formula & space group & case & theory & surface energy [J/m2] \\
\hline
Ba2RhO4 & I4/mmm & (110)-oriented surface, top layer a half-occupied layer of O, then Ba2RhO2 & DFT (r2SCAN) & 0.8 \\
A15 Ti3Sb & - & (100)-oriented surface, top layer a half-occupied layer of Ti, then Ti2Sb & DFT (r2SCAN) & 1.6 \\
Zr2Te & Pnma & (101)-oriented surface, top layer Zr, then Zr, Zr, 2 Te and Zr & DFT (r2SCAN) & 1.2 \\
AgBF4 & Pnma & (001) surface, ending in F over F and Ag & DFT (r2SCAN) & 0.2 \\
HfNbGaC & P-3m1 & (10-10)-oriented surface, top layer Ga (out of HfNbGa), then HfNb (out of HfNbGa) and 2 C & DFT (r2SCAN) & 2.0 \\
Fe5Pt & Cmmm & (110)-oriented surface, top layer a half-occupied layer of Fe, then Fe and Fe & DFT (r2SCAN) & 2.5 \\
HfS3 & Cmcm & (130)-oriented surface, top layer S, then S and HfS & r²SCAN+rVV10 & 0.4 \\
NiPdSi2 & P21/m & (10-1)-oriented surface, top layer Si, then Si and NiPd & DFT (r2SCAN) & 1.7 \\
ScNiB4 & Pbam & (010)-oriented surface, top layer B, then B and Sc & DFT (r2SCAN) & 3.1 \\
Bi2MnTe4 & R-3m & (0001)-oriented surface, top layer Te, then Bi & r²SCAN+rVV10 & 0.1 \\
AgSnVO5 & C2/c & (100)-oriented surface, top layer O, then O and AgSnVO & DFT (r2SCAN) & 0.6 \\
Ca3Au & Pnma & (001)-oriented surface, top layer Au, then Ca & DFT (r2SCAN) & 0.7 \\
YSc5In6 & Immm & (123)-oriented surface, top layer YSc5In6, then YSc5In6 & DFT (r2SCAN) & 1.1 \\
CdInSbS & R3m & (11-20)-oriented surface, top layer CdInSbS, then CdInSbS & r²SCAN+rVV10 & 0.4 \\
YbPb & P4/mmm & (100)-oriented surface, top layer a half-occupied layer of Yb, then Pb & DFT (r2SCAN) & 0.9 \\
kotulskite (PdTe) & P63/mmc & (10-10) surface, ending in Te over 2 Pd & DFT (r2SCAN) & 0.5 \\
CaC2O4 & Pmna & (001) surface, ending in CaO over 2 O & DFT (r2SCAN) & 0.5 \\
Ba3SiI2 & Fddd & (010)-oriented surface, top layer Ba, then BaSiI2 & r²SCAN+rVV10 & 0.4 \\
SrLaO & C2/m & (001)-oriented surface, top layer LaO, then Sr, Sr, LaO and LaO & r²SCAN+rVV10 & 0.6 \\
Sr2Ag(AsO4)2 & C2/m & (001)-oriented surface, top layer O, then O and Sr & DFT (r2SCAN) & 0.4 \\
DySI & Pmmn & (013)-oriented surface, top layer I, then S and Dy & r²SCAN+rVV10 & 0.3 \\
BeP2 & C2/c & (11-1)-oriented surface, top layer Be3P3, then BeP5 & DFT (r2SCAN) & 0.9 \\
MnFe4B2P & I4/mcm & (001)-oriented surface, top layer a half-occupied layer of P, then 2 Fe & DFT (r2SCAN) & 2.0 \\
Tb2FeGa8 & P4/mmm & (101)-oriented surface, top layer a half-occupied layer of Ga, then Ga and Tb & DFT (r2SCAN) & 1.2 \\